Calculated properties

## clean Ru(0001), band of the C-H stretch of CH3 bonded to N (the highest in wavenumber of 5 such; one mode per cell) at the reacting site after the step Hf(NMe2)4 → Hf(NMe2)3* + NMe2*, 1.0 nm² per periodic cell
PBEsol results
remark: the product may have lower forms
mean length of the stretching bonds: 1.101 Å